First-principles data

HSE03 gives HfGaIr2 in Fm-3m a density of states within about 0.2 eV of the Fermi level of 0.873 states/eV per atom and a mean Fermi velocity of 3.246 10⁵ m/s.